When the gas-phase reaction AgBr → Ag + Br is calculated with a collision-limit estimate on PBE0-D3(BJ) (remark: not checked against measurements), the log10 k∞ (s⁻¹), upper bound, 200 °C is -15.2, the log10 k∞ (s⁻¹), upper bound, 300 °C is -10.0 and the log10 k∞ (s⁻¹), upper bound, 400 °C is -6.4.
We ran r2SCAN on H interstitial in amorphous In-Ga-Zn-O (In:Ga:Zn = 2:1:1) (171-atom sample no. 7) (remark: a learned potential made the glass; not checked against measurements; the RPA puts such levels lower in energy) and found that its charge transition level ε(+1/-1) below the CBM using the lowest-energy site of each charge state (-1 state restricted to the hydride) is -1.01 eV and its CTL (+1/-1) depth from the CBM, most stable site at each charge is -0.63 eV.
When the reaction AlH2I* → AlH2* + I* on Al/Ir-terminated IrAl(110) is calculated with rev-vdW-DF2 (remark: this method missed its lab check; a bond is so stretched that an adsorbate may be little more than its pieces; the barrier may be far too high, as the path may not begin at the reactant's lowest pose; the saddle is mainly another motion than the bond's breaking), the activation energy from the adsorbed reactant is 0.68 eV.
We ran RPBE-D3//r²SCAN+rVV10 on adsorption system of SiI₄ on hydroxylated HfO₂(1̄11) (monoclinic phase), 2.3 terminal and 2.3 bridging OH nm^-2 (coverage 0.76 per nm², reacted: split into SiI3 (on Hf and O) and I (on Hf), 1 I-Si bond opened) (remark: not checked against measurements; other products may be lower) and found that its reactive adsorption energy E_ads vs. gas-phase adsorbate (more negative = stronger binding) is -2.21 eV.
We ran PBEsol on tetragonal (P42/nmc) ZrO2 with Sn on 6.25% of the cation sites and uncompensated vacancies on 3.12% of the O sites (stress-free, one quasi-random Zr30Sn2O62 cell) (remark: not checked against measurements) and found that its pseudocubic short-axis length is 5.079 Å, its second-longest pseudocubic lattice parameter is 5.081 Å and its largest pseudocubic lattice parameter is 5.187 Å.
When the dissociation of adsorbed SiClF₃ into adsorbed SiF₃ and adsorbed Cl on the Ru/Si-terminated (110) surface of CsCl-type RuSi is calculated with optB88-vdW//rev-vdW-DF2 (remark: the same calculation in rev-vdW-DF2 missed its lab check), the activation energy from the adsorbed reactant is 0.64 eV and the Ea,app (from the gas-phase reactant) is 0.29 eV.
We ran ωB97M-V/SMD//B3LYP-D4 with no outer waters on [BF(OH)₃]- in aqueous media (tetrahedral, singlet) and found that its E_HOMO is -10.559 eV, its LUMO level (possibly a diffuse orbital) is 0.783 eV, its ΔE_solv (continuum model) is -301.4 kJ mol⁻¹ and its dipole moment relative to the centre of mass is 1.63 D.
When the reaction Ru(tmm)(CO)3 → Ru(tmm)(CO)2* + CO (Ru(tmm)(CO)3 = tricarbonyl(trimethylenemethane)ruthenium) at a full inhibitor layer of butanal (bound by butanal → C4H8O*; 0.9 per nm²) on a-Si₃N₄ with 4.3 NH₂/nm² and 4.3 NH/nm² (1.16 nm² cell) is calculated with HSE06-D3(BJ)//r²SCAN+rVV10 (remark: not checked against measurements; its edge-sharing tetrahedra may be unusually reactive; one patch of a glass that a learned potential made; the slab has a lower form), the adsorbed-product state energy with respect to the isolated reactants is -0.15 eV and the overall reaction energy, separated reactants to separated products is 0.25 eV.
When a regular Si-Si bond with added H (charge -1; 0.5 Å into the Si from the interface; nearest its centre are Si at 0.7 Å, O at 1.2 Å and O at 1.9 Å) in a stack of Si(001)–SiO₂ interface model 3 is calculated with PBEsol on HSE06 geometries (remark: atoms' shifts narrowly missed their lab check; one small model of the interface; the passivant doesn't stay bonded at the defect; the named bond stays whole, and another breaks), the initial-state Si 2p BE shift due to the defect for the atom with the higher of 2 distinct values 4.5 Å from its center is -0.18 eV, the defect-induced initial-state O 1s core-level shift for one atom 5.1 Å from the defect center is -0.48 eV, the defect-induced initial-state O 1s core-level shift for one atom 5.3 Å from the defect center is -0.40 eV, the defect-induced initial-state O 1s core-level shift for one atom 5.4 Å from the defect center is -0.80 eV, the defect-induced initial-state Si 2p core-level shift for one atom 6.0 Å from the defect center is -0.26 eV and the defect-induced initial-state O 1s core-level shift for one atom 6.2 Å from the defect center is -0.17 eV.
We ran RPBE//rev-vdW-DF2 on the reaction (MeCp)* + O* → cyclo[C(CH2)CHCHCHCH]* + OH* on Ir(211) (remark: not checked against measurements) and found that its reaction energy with each species adsorbed separately is -0.01 eV.
When one NH3 molecule in amorphous SiOCN with 11% H (modelled as Si40O40N18C10H14) is calculated with PBE0-D3(BJ) on r²SCAN+rVV10 geometries (remark: not checked against measurements; the glass is a bond-switching model), the ΔE_sol (free gas → lowest-energy site, negative if exothermic, median over 5 cells) is -0.73 eV.
When the gas-phase dissociative ionization e⁻ + B(vinyl)Cl2 → BCl2⁺ + C2H3 + 2 e⁻ is calculated with r²SCAN-D4//ωB97X-D3(BJ) (remark: not checked against measurements), the thermochemical threshold Eth(0 K) is 12.10 eV.
When dissociative ionization of gaseous AsO₂Br into AsO₂ + Br⁺ + 2 e⁻ by electron impact is calculated with B2GP-PLYP-D3(BJ)//ωB97X-D3(BJ) (remark: not checked against measurements), the thermochemical threshold Eth(0 K) is 13.74 eV.
We ran rev-vdW-DF2 on the elementary step Al(CH₃)₂F* → Al(CH₃)F* + CH₃* on NiAl(110) with mixed Al/Ni termination and found that its Al-C bond length in the transition state (breaking bond) is 2.82 Å, its absolute value of the transition-state imaginary frequency, frozen slab is 83 1/cm, its net Bader charge of the adsorbate at the transition state is -0.28 e and its zero-point energy correction to the forward activation energy is -0.01 eV.
When an ordered monolayer of the amine C12H27N (R-NH2 → RNH2*, R = dodecyl) on α-Al₂O₃ (surface orientation (0001), no adsorbates) is calculated with BEEF-vdW on rev-vdW-DF2 geometries (remark: this kind of calculation missed its lab check), the grafting density σ with minimum energy per molecule (σ = 2.56, 3.41 or 5.11) is 2.56 molecules/nm².
When MoO(OH)* → MoO* + OH* on the Si-terminated (101̄1) surface of hexagonal MoSi₂ is calculated with optB88-vdW//rev-vdW-DF2 (remark: the same calculation in rev-vdW-DF2 missed its lab check; the barrier may be far too high, as the path may not begin at the reactant's lowest pose), the activation energy from the adsorbed reactant is 1.10 eV.
When the etch step (*Ge)2(*GeH)GeH + H2O(g) + H2O(g) → (*Ge)2(*GeH)Ge(OH) + H2(g) + H2O(g) (H2O replacing H, with a second H2O as the proton's relay) on Ge(100)-(2×1):H with one H per dimer atom (1.28 nm² cell) is calculated with rev-vdW-DF2//r²SCAN+rVV10 (remark: not checked against measurements), the co-adsorption energy of the two reactant molecules (negative if bound) is -0.59 eV, the overall reaction energy (isolated reactants to isolated products) is -0.04 eV, the ΔE_rxn from isolated reactants to adsorbed products (before desorption) is -0.59 eV and the E_des (both gaseous products together) is 0.55 eV.
When an unsupported Ø 0.44 nm nanowire with [111] axial orientation, made of RuAl (ruthenium monoaluminide) [Pm3̄m, cubic] (6 atoms per repeat, as Al3Ru3) is calculated with r2SCAN (remark: magnetic here, unlike the bulk, perhaps spuriously), the DOS at EF is 0.831 states/(eV atom).
When the gas-phase EI fragmentation NbO₂F + e⁻ → [NbOF]⁺ + O + 2e⁻ is calculated with PBE0-D3(BJ)//ωB97X-D3(BJ) (remark: not checked against measurements), the thermochemical threshold Eth(0 K) is 14.62 eV.
When an In atom (bonded to 6 O at 2.09 to 2.36 Å) in a-InGaZnO₄ (cooling rate 270 K/ps) (defect-free, quenched sample 7) is calculated with LAK on r²SCAN geometries (remark: such values missed their lab check, which had only other elements; a learned potential made the glass), the C_Q(¹¹⁵In) is 108 MHz.
When polar orthorhombic (Pca21) ZrO2 with Ga on 12.5% of the cation sites and compensating vacancies on 3.12% of the O sites ((111) film at +2% biaxial strain, one quasi-random Zr28Ga4O62 cell, single domain, axis 1 the long one and 3 along the polarization as counted from fluorite) is calculated with r2SCAN (remark: not checked against measurements; the polar phase is strongly distorted), the second-order elastic constant C11 is 240 GPa, the second-order elastic constant C22 is 338 GPa, the second-order elastic constant C33 is 344 GPa, the second-order elastic constant C23 is 116 GPa, the second-order elastic constant C13 is 65 GPa and the second-order elastic constant C12 is 90 GPa.
When the gas-phase oxidative addition of SiH₂Cl₂ to Ru(CH₂CHCH₂)₂ to form RuH(CH₂CHCH₂)₂(SiHCl₂) is calculated with transition-state theory with Eckart tunneling on ωB97M-V//ωB97X-D3(BJ) (remark: this method missed its lab check on rates; in ωB97M-V at 300 °C it's limited by collisions, so only an upper bound; overstated, as the saddle lies below the reactants; may be far slower at low pressure), the log10 of the high-pressure-limit rate constant (cm³ molecule⁻¹ s⁻¹) at 100 °C is -9.6, the log10 of the high-pressure-limit rate constant (cm³ molecule⁻¹ s⁻¹) at 200 °C is -9.5, the log10 of the high-pressure-limit rate constant (cm³ molecule⁻¹ s⁻¹) at 300 °C is -9.5 and the log10 of the high-pressure-limit rate constant (cm³ molecule⁻¹ s⁻¹) at 400 °C is -9.4.
When Si-terminated CoSi₂(111) with one Si atom in the surface plane replaced by Ge is calculated with RPBE on rescaled rev-vdW-DF2 geometries (remark: the same calculation in rev-vdW-DF2 missed its lab check on pure metals; the thin clean slab is slightly more stable with its upper planes slid), the Ge_Si defect formation energy with chemical potentials from solid Ge and solid Si is 0.01 eV and the energy of the impurity at this site relative to the same kind of site 6.1 Å deep (negative means more stable here) is -0.72 eV.
When a Zn atom (neighbours O at 1.89, 1.99, 2.06 and 2.09 Å; nearest metal In at 2.99 Å; 3.25 Å from the defect) at an O vacancy holding two H (charge +1; as two H on metals; the missing O was bonded to 2 In and 2 Zn; nearest metals Zn at 1.8 Å, Zn at 2.4 Å, In at 2.5 Å, In at 2.6 Å and Zn at 2.7 Å) in indium zinc oxide (amorphous, 1 In per 3 Zn) is calculated with HSE06 on r²SCAN geometries (remark: a learned potential made the glass; the structure isn't a minimum in HSE06; the isotropic part lacks core polarization; this form is never the stable one in HSE06), the ⁶⁷Zn isotropic hyperfine parameter A_iso is -5.8 MHz, the smallest-magnitude ⁶⁷Zn A-tensor principal component is -5.4 MHz, the intermediate-magnitude principal value of the ⁶⁷Zn hyperfine tensor is -5.8 MHz and the principal value of A(⁶⁷Zn) with the largest magnitude is -6.3 MHz.
When gaseous WH2Cl (name: chlorodihydridotungsten) is calculated with PBE0-D3(BJ)//ωB97X-D3(BJ) (remark: not checked against measurements), the vertical ionization energy is 8.61 eV, the AIE is 8.44 eV, the E(neutral) − E(anion) with both at the neutral equilibrium geometry is 1.10 eV, the electron affinity (adiabatic) is 1.54 eV and the VDE (anion) is 2.14 eV.
When the bcc W(110)/melt-quenched WO₂/bcc W(110) junction with a WO₂ thickness of about 7 Å (mean of 3 small samples, listed from the bottom up, close-packed rows parallel) is calculated with r2SCAN (remark: this method missed its lab check; a learned potential made the glass; the film has reacted with the leads), the W_sep,rigid at the weakest cut is 2.16 J/m^2 and the W_sep (relaxed) at the weakest rigid cut is 1.01 J/m^2.
We ran HSE06 on a molybdenum atom occupying a zirconium lattice site (Mo(Zr)) in monoclinic zirconium(IV) oxide [P2₁/c, monoclinic] (net spin 2 μB at charge 0 and 3 μB at charge -1) and found that its acceptor ionization energy (−/0) is 3.90 eV and its Ec − ε(−/0) is 1.39 eV.
We ran r²SCAN+rVV10 on octafluorocyclobutane adsorbed on bare Co(0001) (coverage 1.19 per nm², intact) (remark: this method missed its lab check) and found that its energy of adsorption, negative when adsorption is favorable is -0.41 eV.
When the gas-phase dissociation GeCl2(OEt)⁺ → GeCl2 + OEt⁺ (rearranged) is calculated with ωB97M-V//ωB97X-D3(BJ) (remark: not checked against measurements), the dissociation energy at 0 K is -0.04 eV.
When an isolated system of one neutral potassium atom and one neutral barium atom (lowest electronic state found, spin-unrestricted) is calculated with scalar-relativistic Hartree-Fock (remark: unlike r2SCAN's), the number of excess majority-spin electrons at a distance of 0.3 Å is 3, the number of excess majority-spin electrons at a distance of 1 Å is 5 and the number of excess majority-spin electrons at a distance of 1.2 Å is 5.
When the reaction SiHMe3 → SiMe3* + H* (dissociative adsorption) on clean W(110) (1.13 nm² cell) is calculated with r²SCAN+rVV10, the zero-point vibrational energy (ZPVE) correction to the reaction energy of the product relative to the separated reactants is -0.04 eV.
We ran r²SCAN-D4//ωB97X-D3(BJ) on the gas-phase dissociative electron attachment e⁻ + IrO2F → IrO2 + F⁻ (remark: not checked against measurements) and found that its thermochemical threshold Eth(0 K) is 1.14 eV.